Calculated properties

amorphous gallium-zinc oxide (1:2 Ga:Zn), O atom (neighbours Zn at 1.94 Å (which has 4 O), Zn at 1.99 Å (4 O), Zn at 2.02 Å (4 O), Zn at 2.06 Å (5 O); 2.35 Å from the defect) at interstitial H (charge 0; as H on metal; nearest metals Zn at 1.7 Å, Zn at 1.8 Å, Zn at 1.9 Å, Zn at 2.8 Å and Zn at 3.5 Å) by HSE06 on r2SCAN geometries (remark: a learned potential made the glass; the structure isn't a minimum in HSE06; this form is never the stable one in HSE06) → integrated s spin density within the atom's PAW sphere 0.007 electrons, p-electron spin moment of the atom within its PAW sphere 0.135 electrons
a-InGaZnO$_4$ at a low density of 4.75 g/cm³, In atom (neighbours O at 2.04, 2.11, 2.15, 2.20, 2.27 and 2.56 Å; nearest metal Ga at 2.98 Å; 4.57 Å from the defect) at an O vacancy (charge +1; the missing O was bonded to 3 In; nearest metals In at 2.0 Å, In at 2.2 Å, In at 2.3 Å, Ga at 3.3 Å and Ga at 3.7 Å) by r2SCAN meta-GGA (remark: a learned potential made the glass; this form is never the stable one in HSE06) → integrated s spin density within the atom's PAW sphere 0.003 electrons, p-electron spin moment of the atom within its PAW sphere 0.000 electrons, d-projected spin population within the atomic PAW sphere 0.000 electrons
In-Ga-Zn oxide (amorphous, 2:3:1 metal atomic ratio), Ga atom (neighbours O at 1.83, 1.83, 1.88 and 1.89 Å; nearest metal Zn at 2.79 Å; 4.19 Å from the defect) at an O vacancy (charge +1; the missing O was bonded to 2 In and 1 Ga; nearest metals Ga at 1.6 Å, In at 2.5 Å, In at 2.6 Å, Zn at 2.9 Å and Ga at 2.9 Å) by LAK on r2SCAN geometries (remark: a learned potential made the glass; this form is never the stable one in HSE06) → integrated s spin density within the atom's PAW sphere 0.006 electrons, p-electron spin moment of the atom within its PAW sphere 0.006 electrons, d-projected spin population within the atomic PAW sphere 0.001 electrons
amorphous In-Ga-Zn oxide (In:Ga:Zn = 5:1:6), In atom (neighbours O at 2.04, 2.08, 2.12, 2.20 and 2.24 Å; nearest metal In at 3.02 Å; 3.03 Å from the defect) at interstitial H (charge 0; as H on metal; nearest metals Zn at 1.7 Å, Zn at 1.7 Å, In at 3.0 Å, Ga at 3.3 Å and Zn at 3.7 Å) by LAK on r2SCAN geometries (remark: a learned potential made the glass; the structure isn't a minimum in HSE06; this form is never the stable one in HSE06) → integrated s spin density within the atom's PAW sphere -0.002 electrons, p-electron spin moment of the atom within its PAW sphere -0.002 electrons, d-projected spin population within the atomic PAW sphere 0.000 electrons
amorphous Ga-Zn oxide (Ga:Zn = 5:1), Ga atom (neighbours O at 1.82, 1.84, 1.87 and 1.88 Å; nearest metal Ga at 3.08 Å; 4.63 Å from the defect) at an O vacancy (charge +1; the missing O was bonded to 3 Ga; nearest metals Ga at 1.8 Å, Ga at 2.1 Å, Ga at 2.6 Å, Ga at 3.1 Å and Ga at 3.1 Å) by LAK on r2SCAN geometries (remark: a learned potential made the glass; this form is never the stable one in HSE06) → integrated s spin density within the atom's PAW sphere 0.004 electrons, p-electron spin moment of the atom within its PAW sphere 0.003 electrons, d-projected spin population within the atomic PAW sphere 0.000 electrons
In-Ga-Zn oxide (amorphous, 1:3:2 metal atomic ratio), O atom (neighbours Ga at 1.90 Å (which has 3 O), Ga at 1.93 Å (4 O), Zn at 2.11 Å (4 O), Ga at 2.21 Å (5 O); 2.8 Å from the defect) at an O vacancy (charge +1; the missing O was bonded to 1 Ga and 3 Zn; nearest metals Zn at 1.4 Å, Ga at 1.6 Å, Ga at 3.2 Å, Zn at 3.2 Å and Ga at 3.6 Å) by r2SCAN meta-GGA (remark: a learned potential made the glass; this form is never the stable one in HSE06) → integrated s spin density within the atom's PAW sphere 0.004 electrons, p-electron spin moment of the atom within its PAW sphere 0.048 electrons
In-Ga-Zn oxide (amorphous, 3:1:1 metal atomic ratio), O atom (neighbours Ga at 1.97 Å (which has 5 O), Zn at 1.98 Å (4 O), Zn at 2.10 Å (5 O), In at 2.15 Å (4 O); 3.22 Å from the defect) at an O vacancy holding one H (charge 0; as H on metal; the missing O was bonded to 3 In; nearest metals In at 1.9 Å, In at 2.1 Å, In at 2.5 Å, Zn at 2.6 Å and In at 3.6 Å) by HSE06 on r2SCAN geometries (remark: a learned potential made the glass; this form is never the stable one in HSE06) → integrated s spin density within the atom's PAW sphere 0.004 electrons, p-electron spin moment of the atom within its PAW sphere 0.079 electrons
amorphous indium-zinc oxide (2:1 In:Zn), In atom (neighbours O at 2.07, 2.08, 2.23, 2.25, 2.43 and 2.59 Å; nearest metal In at 3.29 Å; 5.42 Å from the defect) at an O vacancy (charge +1; the missing O was bonded to 3 In; nearest metals In at 1.8 Å, In at 2.3 Å, In at 3.4 Å, In at 3.6 Å and In at 3.7 Å) by LAK on r2SCAN geometries (remark: a learned potential made the glass; it may ionize in a larger cell; this form is never the stable one in HSE06) → integrated s spin density within the atom's PAW sphere 0.003 electrons, p-electron spin moment of the atom within its PAW sphere 0.003 electrons, d-projected spin population within the atomic PAW sphere 0.001 electrons
In-Ga-Zn oxide (amorphous, 1:2:1 metal atomic ratio), Zn atom (neighbours O at 1.90, 1.94 and 2.00 Å; nearest metal Ga at 2.85 Å; 1.85 Å from the defect) with the most spin in its sphere at an O vacancy (charge +1; the missing O was bonded to 1 Ga and 3 Zn; nearest metals Zn at 1.8 Å, Zn at 1.8 Å, Zn at 2.1 Å, Ga at 2.7 Å and In at 3.5 Å) by HSE06 on r2SCAN geometries (remark: a learned potential made the glass; it may ionize in a larger cell; this form is never the stable one in HSE06) → integrated s spin density within the atom's PAW sphere 0.060 electrons, p-electron spin moment of the atom within its PAW sphere 0.048 electrons, d-projected spin population within the atomic PAW sphere 0.008 electrons
In-Ga-Zn oxide (amorphous, 2:1:3 metal atomic ratio), Zn atom (neighbours O at 2.01, 2.01, 2.05 and 2.07 Å; H at 1.69 Å; nearest metal Ga at 2.86 Å; 1.69 Å from the defect) at interstitial H (charge 0; as H on metal; nearest metals Zn at 1.7 Å, Zn at 1.7 Å, Zn at 2.6 Å, Zn at 2.8 Å and Zn at 3.1 Å) by r2SCAN meta-GGA (remark: a learned potential made the glass; this form is never the stable one in HSE06) → integrated s spin density within the atom's PAW sphere -0.007 electrons, p-electron spin moment of the atom within its PAW sphere -0.005 electrons, d-projected spin population within the atomic PAW sphere 0.077 electrons
In-Ga-Zn oxide (amorphous, 2:1:1 metal atomic ratio), O atom (neighbours Ga at 1.92 Å (which has 5 O), In at 2.22 Å (6 O), In at 2.32 Å (6 O), In at 2.39 Å (5 O); 2.55 Å from the defect) at interstitial H (charge 0; as H on metal; nearest metals Ga at 1.9 Å, Zn at 2.6 Å, Ga at 2.7 Å, Ga at 2.8 Å and In at 2.9 Å) by r2SCAN meta-GGA (remark: a learned potential made the glass; this form is never the stable one in HSE06) → integrated s spin density within the atom's PAW sphere 0.001 electrons, p-electron spin moment of the atom within its PAW sphere 0.031 electrons
In-Ga-Zn oxide (amorphous, 4:2:3 metal atomic ratio), O atom (neighbours Ga at 2.05 Å (which has 5 O), In at 2.08 Å (5 O), In at 2.14 Å (4 O); 2.84 Å from the defect) at an O vacancy (charge +1; the missing O was bonded to 3 In; nearest metals In at 1.9 Å, In at 2.2 Å, In at 2.3 Å, Ga at 3.0 Å and Zn at 3.1 Å) by HSE06 on r2SCAN geometries (remark: a learned potential made the glass; it may ionize in a larger cell; this form is never the stable one in HSE06) → integrated s spin density within the atom's PAW sphere 0.006 electrons, p-electron spin moment of the atom within its PAW sphere 0.053 electrons
amorphous In-Ga oxide (In:Ga = 1:5), O atom (neighbours Ga at 1.85 Å (which has 3 O), Ga at 1.93 Å (5 O), Ga at 2.04 Å (6 O); 3.45 Å from the defect) at interstitial H (charge 0; as a hydroxyl; nearest metals Ga at 2.1 Å, Ga at 2.4 Å, In at 2.7 Å, Ga at 2.7 Å and Ga at 3.3 Å) by r2SCAN meta-GGA (remark: a learned potential made the glass; this form is never the stable one in HSE06) → integrated s spin density within the atom's PAW sphere 0.006 electrons, p-electron spin moment of the atom within its PAW sphere 0.057 electrons
In-Ga-Zn oxide (amorphous, 1:1:2 metal atomic ratio), Zn atom (neighbours O at 2.02, 2.06, 2.11 and 2.16 Å; H at 1.76 Å; nearest metal In at 2.98 Å; 1.76 Å from the defect) at an O vacancy holding two H (charge +1; as two H on metals; the missing O was bonded to 1 In and 3 Zn; nearest metals Zn at 1.8 Å, Zn at 2.1 Å, In at 2.1 Å, Zn at 2.6 Å and Zn at 3.5 Å) by r2SCAN meta-GGA (remark: a learned potential made the glass; this form is never the stable one in HSE06) → integrated s spin density within the atom's PAW sphere 0.002 electrons, p-electron spin moment of the atom within its PAW sphere 0.009 electrons, d-projected spin population within the atomic PAW sphere 0.035 electrons
am-Ga$_2$O$_3$, Ga atom (neighbours O at 1.86, 1.90 and 1.92 Å; H at 1.58 Å; nearest metal Ga at 3.02 Å; 1.58 Å from the defect) at an O vacancy holding one H (charge 0; as H on metal; the missing O was bonded to 3 Ga; nearest metals Ga at 1.9 Å, Ga at 2.0 Å, Ga at 2.4 Å, Ga at 3.4 Å and Ga at 3.6 Å) by r2SCAN meta-GGA (remark: a learned potential made the glass; it may ionize in a larger cell; this form is never the stable one in HSE06) → integrated s spin density within the atom's PAW sphere 0.056 electrons, p-electron spin moment of the atom within its PAW sphere 0.032 electrons, d-projected spin population within the atomic PAW sphere -0.001 electrons
amorphous gallium-zinc oxide (1:1 Ga:Zn), O atom (neighbours Ga at 1.94 Å (which has 5 O), Ga at 1.97 Å (4 O), Ga at 2.13 Å (5 O), Zn at 2.28 Å (4 O); 1.9 Å from the defect) at an O vacancy (charge +1; the missing O was bonded to 1 Ga and 3 Zn; nearest metals Zn at 1.9 Å, Zn at 2.0 Å, Zn at 2.1 Å, Ga at 2.1 Å and Ga at 3.2 Å) by HSE06 on r2SCAN geometries (remark: a learned potential made the glass; this form is never the stable one in HSE06) → integrated s spin density within the atom's PAW sphere 0.010 electrons, p-electron spin moment of the atom within its PAW sphere 0.048 electrons